Q: What does GFN1-xTB (tight binding) give for Ga5N4P [No. 44]?
A: The elastic Debye temperature is 417.9 K.

Q: What does optB88-vdW give for YZrAl intermetallic [No. 129]?
A: The volume is 24.6 Å³ per atom.

Q: What does DFT-HSE06 give for Zr4InGa [C2/m]?
A: The density of states within about 0.2 eV of the Fermi level is 0.399 states/eV per atom.

Task: estimate the TASK result for Cs2MoOI5 [I4mm] (remark: not the ground state).
Answer: net magnetic moment 0.11 μB per atom

Q: What does rev-vdW-DF2 give for CaNa2S2 [P-3m1]?
A: The lowest optical phonon at the zone centre (negative if imaginary) is 134.2 cm⁻¹.

Q: What does DFT-r2SCAN give for Al3PO7 [R3m]?
A: The hole mass (harmonic mean over directions) is 2.754 m_e.

Task: estimate the MS-PBEl result for Sc3IrGa2AlGe2 [No. 38].
Answer: formation energy -0.85 eV per atom

Q: What does DFT-r2SCAN give for In3Al2As2Sb3 [Imm2]?
A: The lowest optical phonon at the zone centre (negative if imaginary) is 38.04 cm⁻¹, the mean lattice thermal conductivity at 300 K is 11.63 W/(m K) and the mean lattice thermal conductivity at 300 K with a single isotope of each element is 11.71 W/(m K).

Q: What does DFT (LDA) give for Ca2AuO2Cl [No. 166] (remark: doubtful: it includes the strain energy of another functional's geometry)?
A: The formation energy is -2.38 eV per atom.

Q: What does HSE06+D3 give for Hg2SbPO4I2 [No. 6]?
A: The computed band gap is 2.45 eV.

Q: What does DFT (LDA) give for In6P3Sb2As [No. 12]?
A: The volume is 22.6 Å³ per atom.

Task: estimate the DFT-HSE06 result for In2Al4N5P [P3m1] (on the lattice of Ga2Al4N5P).
Answer: density of states within about 0.4 eV of the Fermi level 0.036 states/eV per atom

Q: What does DFT-PBEsol give for NbRuPtAl [I-4m2]?
A: The density of states within about 0.2 eV of the Fermi level is 0.389 states/eV per atom, the mean Fermi velocity is 3.179 10⁵ m/s, the shear modulus (Hill average) is 69.33 GPa, the Young's modulus (Hill average) is 189.6 GPa, the elastic constant C11 is 284.0 GPa and the elastic constant C12 is 233.1 GPa.

Q: What does PBEsol+U give for CaEuPdPtGe6 [No. 38]?
A: The density of states within about 0.4 eV of the Fermi level is 0.328 states/eV per atom, the spin polarisation near the Fermi level is 1.88 % and the largest spin moment on one atom is 6.718 μB.

Task: estimate the DFT-HSE06 result for Sc3FeRh2 [P4/mmm].
Answer: density of states within about 0.2 eV of the Fermi level 0.252 states/eV per atom, spin polarisation near the Fermi level 30.93 % and largest spin moment on one atom 2.557 μB

Task: estimate the HISS+SOC result for NbBSe [No. 166].
Answer: computed band gap 0.00 eV